Calculated properties

With r2SCAN-D4/SMD//B3LYP-D4, we obtain for the oxidative attack of aqueous HO2⁻ on the Ge–Si bond of the Ge(OH)F2–SiH3 cluster model of SiGe (3 further explicit waters, etchant at 1 mol/L, multistep oxidation) (remark: this method missed its lab check) a Gibbs energy of the reactant complex relative to the separated reactants (25 °C) of -17.4 kJ/mol, a Gibbs energy of the first transition state relative to the separated reactants (Ge-O forms and 2 H transfers, 25 °C) of 2.7 kJ/mol, a Gibbs energy of the first intermediate relative to the separated reactants (adduct, 25 °C) of 0.2 kJ/mol, a Gibbs energy of the second intermediate relative to the separated reactants (with the bond broken and nothing in its place, 25 °C) of -97.7 kJ/mol, a Gibbs energy of the third transition state relative to the separated reactants (2 Ge-O bonds form and O-O breaks, 25 °C) of -74.0 kJ/mol and a Gibbs energy of the product complex relative to the separated reactants (25 °C) of -504.4 kJ/mol. Calculations on the reaction Si-H* + Si2Cl6 → Si-Si(SiCl3)Cl2* + HCl (ligand exchange on a hydrogen-ended surface; SiCl3 = trichlorosilyl) on H:Si0.5Ge0.5(100)-2×1 (two H per dimer, one on each atom) (1.22 nm² cell) with transition-state theory on r2SCAN+rVV10 (remark: not checked against measurements; one random arrangement of the alloy) yield a log10 of the rate constant of crossing the barrier in s⁻¹ (from the adsorbed state, 300 °C) of -2.6 and a log10 of the rate constant of crossing the barrier in s⁻¹ (from the adsorbed state, 400 °C) of -0.2. With PBEsol (partly with r2SCAN force constants) + T-matrix and Boltzmann transport, we obtain for Al-site Zr (Zr_{Al}) in AlSb (charge +1, no free-carrier scattering, 1e20 defects/cm³) (remark: the same calculation in r2SCAN missed its lab check on dopants that give free carriers) a lattice thermal conductivity at 300 K (with only the defect's mass change) of 30.5 W/(m K). Calculations on interstitial vanadium in Ge (at the measured lattice, charge +2, spin 3/2, about Td symmetry, nucleus: V with 10 Ge at 2.58 to 2.86 Å, part of the defect and with the most spin) with PBEsol on HSE06 geometries yield a net spin on the atom (in its Voronoi cell) of 2.311 electrons. Calculations on the oxidation of the Si-Si linkage in SiH(SiH3)2-SiH3 (a molecular model of silicon) in aqueous media with H2O2 as the oxidant (4 further explicit waters, etchant at 1 mol/L, multistep oxidation) with PBE0-D3(BJ)/SMD//B3LYP-D4 (remark: this method missed its lab check; the change with temperature is unreliable) yield a log10 of the Eyring rate per bond in s⁻¹ (80 °C, 1 mol/L of etchant) of -6.5. With r2SCAN+rVV10, we obtain for hexafluoroacetylacetone (enol) adsorbed on fluorinated monoclinic ZrO2(-111), with 18.0 F per nm² (coverage 0.75 per nm², intact) (remark: the surface is metastable, as it has a lower form; a bond of the surface opens) a net Bader charge on the adsorbate of 0.06 e and a vacuum level shift on adsorption of -0.91 eV. Calculations on an O atom (bonded to 3 Al at 1.81 to 1.92 Å; 2.6 Å from the defect's centre; 3.2 Å into the amorphous Al2O3 from the interface) at an O dangling bond (backed by two Al) with F in place of the O (charge 0; 2.0 Å into the amorphous Al2O3 from the interface) in a stack of amorphous Al2O3 on single-layer MoS2 with r2SCAN ΔSCF on HSE06+D3(BJ) geometries (remark: atoms' shifts narrowly missed their lab check; one small model of the interface) yield a core-level O 1s binding-energy shift (relative to the same atom without the defect) of 0.14 eV. With r2SCAN on r2SCAN+rVV10 geometries, we obtain for a C atom (bonded to O and 2 C, and to O of the surface) of intact adsorbed hexafluoroacetylacetone (enol) on bare monoclinic-phase HfO2 (001) substrate (coverage 0.95 per nm²) (remark: the surface is metastable, as it has a lower form; at best metastable, as a reacted form is lower; a bond of the surface opens) a Bader charge of C (ground state) of 1.15 e, a Bader charge of C (with the core hole, counting its charge) of -0.01 e and an adsorbate's gain of Bader electrons with the core hole (which overstates the charge transfer) of 0.75. Calculations on O-site Br (Br_{O}) in ZnO (charge +1, no free-carrier scattering, averaged over directions) with PBEsol (partly with r2SCAN force constants) + T-matrix and Boltzmann transport (remark: the same calculation in r2SCAN missed its lab check on dopants that give free carriers; the defect's scattering is probably a little low) yield a lattice thermal conductivity at 300 K (1e17 defects/cm³) of 46.3 W/(m K), a lattice thermal conductivity at 300 K (1e18 defects/cm³) of 45.8 W/(m K), a lattice thermal conductivity at 300 K (1e19 defects/cm³) of 42.0 W/(m K), a lattice thermal conductivity at 300 K (1e20 defects/cm³) of 29.1 W/(m K) and a lattice thermal conductivity at 300 K (1e21 defects/cm³) of 12.9 W/(m K). Calculations on Si_In-substituted γ-InSe (R3m) at an Si fraction of 2% on the In site, 3.4×10²⁰ cm⁻³ (bulk layered crystal, periodic array of neutral dopants, site beside 3 Se and 1 In (in its layer's lower half, along z), at the undoped r2SCAN+rVV10 lattice, site symmetry 3m) with r2SCAN+rVV10 (remark: not checked against measurements; another form is close in energy, and other methods may prefer it) yield a mean nearest-neighbor distance of Si of 2.419 Å, a shortest nearest-neighbor distance of Si of 2.340 Å, a longest nearest-neighbor distance of Si of 2.657 Å, a displacement of Si from the lattice site of 0.03 Å and a mean nearest-neighbor distance of the replaced atom in the undoped host of 2.680 Å. With CCSD(T)//ωB97X-D3(BJ), we obtain for the gas-phase dissociation MoMeCl5 → MoCl5 + CH3 (remark: not checked against measurements; some of this molecule's thresholds have a large triples correction) a bond dissociation energy at 0 K of 0.56 eV. Calculations on the Sc–H complex (Sc_{Hf}–H_{i}) in ordered Hf0.5Zr0.5O2 in Pc (polar orthorhombic phase, Hf and Zr in alternate (001) planes, charge +1, spin 1/2, about C1 symmetry, nucleus: Hf with 7 O at 2.02 to 2.26 Å, 2.26 Å from the atom with the most spin) with DD-PBE0 on HSE06 geometries (remark: the isotropic part lacks core polarization) yield an isotropic ¹⁷⁷Hf hyperfine coupling a of -14.5 MHz and an axial ¹⁷⁷Hf hyperfine coupling b (A∥ = a + 2b) of -0.55 MHz. Calculations on wurtzite AlN with Mg on 12.5% of the cation sites and compensating vacancies on 4.17% of the N sites (stress-free, one quasi-random Al42Mg6N46 cell, lowest unconstrained path found for polarization reversal in 48 formula units) with DFT (PBEsol) (remark: not checked against measurements) yield a switching barrier of 70.5 meV per formula unit. Calculations on H2O2* dissociation to 2 OH* on Ir(111) pre-covered with 7.8 Cl atoms/nm² (1.03 nm² cell) with rev-vdW-DF2 (remark: this method missed its lab check on clean surfaces' barriers; the saddle has no imaginary mode on a rigid slab; the layer rearranges into a higher form than its reference, and a lower one may exist; the search may have missed a lower arrangement of the layer; the saddle is mainly another motion than the bond's breaking) yield an energy of the transition state less that on the clean surface, both relative to the gas of 0.17 eV. With ωB97X-D3(BJ), we obtain for the transition state of the gas-phase ligand exchange Si(CH3)2(OCH3)2 + Al(CH3)3 → Si(CH3)3(OCH3) + Al(CH3O)(CH3)2 (singlet path) a Al-O distance (forming bond) of 1.81 Å and a Al-O Mayer bond order (forming bond) of 0.65. With r2SCAN meta-GGA, we obtain for a Ga atom (bonded to 4 O; 2.89 Å from the defect) at an O vacancy holding one H (charge -1; as H on metal; the missing O was bonded to 1 Ga and 3 Zn; nearest metals Zn at 1.6 Å, Zn at 1.8 Å, Ga at 1.9 Å, Zn at 2.0 Å and In at 3.4 Å) in InGaZnO4 with an amorphous structure (remark: not checked against measurements; a learned potential made the glass; metals trap two of the electrons, and in HSE06 such forms are almost never as stable as charge +1; without the cell's charged background, about 0.2 eV higher per unit of positive charge; with the core hole its sign may differ) an initial-state Ga 1s binding-energy shift (relative to its element's mean in the defect-free film) of 0.10 eV and an initial-state Ga 1s binding-energy shift (relative to the same atom without the defect) of -0.11 eV.